crystal	space group	system	theory	remark	result
CdGeO3 perovskite	-	point defect Bi_Ge, substituted fraction x = 1/8	HSE06	-	energy of substitution 3.8 eV
Hf3SiN(110)	Cmcm, No. 63	9.6 Å thick	HSE06	-	computed E_gap 0.0 eV
RhNiCuZn(110)	F-43m, No. 216	6.1 Å thick	r²SCAN+rVV10	-	workfunction 4.9 eV
Ca2BiF(100)	P4/nmm, No. 129	11.6 Å thick	HSE06	-	surface energy γ 0.6 J/m^2
In4AlN2As3	P1, No. 1	point defect Va_As[0] (site 1 of 3), 30 atoms per supercell	SG4	-	near-Fermi-level density of states (DOS, window half-width ≈ 0.4 eV) 0.158 states/eV per atom
Rh4PdAl5	P4/mmm, No. 123	point defect Pd_Rh[0] (site 2 of 2), 40 atoms per supercell	r²SCAN	-	mean outward relaxation of the nearest neighbours around the defect 0.030 Å; maximum displacement of a host atom from its unrelaxed position 0.033 Å
MgPt2Si2	C2/m, No. 12	-	EV93	-	computed E_gap 0.0 eV
Cr2Hf2C3	R3m, No. 160	-	r²SCAN	doubtful	compression modulus 187 GPa
Ta4Ga2N	Pbam, No. 55	point defect Va_Ta[0] (15-fold site), 28 atoms per supercell	HSE06	-	near-Fermi-level density of states (DOS, window half-width ≈ 0.4 eV) 0.300 states/eV per atom
FePt6Cu	P4/mmm	Ru substituting for Fe, 1 in 4	r²SCAN+rVV10	-	near-Fermi-level density of states (DOS, window half-width ≈ 0.4 eV) 0.811 states/eV per atom; spin polarization near E_F -3.26 %; M_tot per cell 16.73 Bohr magnetons; maximum site-projected spin moment 3.569 Bohr magnetons
Cs2TlVSe4(100)	I-42m, No. 121	12.7 Å thick	PBEsol	-	computed E_gap 1.4 eV
NbSnS2Se2	P-3m1	Sb substituting for Sn, 1 in 4	LDA	-	near-Fermi-level density of states (DOS, window half-width ≈ 0.4 eV) 0.389 states/eV per atom